Calculated properties

TlHfS₂F in P2₁/m, no. 11, (010) slab, 7.3 Å thick layer; HLE16; ionization energy 7.16 eV
SrMoO₄ in Cmcm, no. 63, (100) slab, 11.4 Å thick layer; hybrid DFT (HSE06); electron affinity 2.88 eV
ScZr₃Ru₄ in R-3m, no. 166; r2SCAN+SOC; density of states within about 0.2 eV of the Fermi level 0.279 states/eV per atom
ordered Hf₀.₅Zr₀.₅Ir₃ in P4/mmm, no. 123, W-for-Zr substitution, on 1 of 4 sublattice sites; HISS; density of states within about 0.4 eV of the Fermi level 0.353 states/eV per atom
Zr₄CrZn₃ in P4/mmm, no. 123, (110) slab, 9.3 Å thick layer; HISS (remark: doubtful: it includes the strain energy of another functional's geometry); surface energy 1.25 J/m²
Ba₄As₂Se in Fd-3m, no. 227; PET-OMat-S+D3(BJ) (machine-learned potential); volume 45.1 Å³ per atom
Ta₂WAl in P4/mmm, no. 123; r2SCAN+SOC; density of states within about 0.2 eV of the Fermi level 0.489 states/eV per atom; mean Fermi velocity 3.441 10⁵ m/s
NiCu2Sn4 in C2/m, (010) surface, 6.2 Å film; r2SCAN+rVV10; surface energy 1.13 J/m²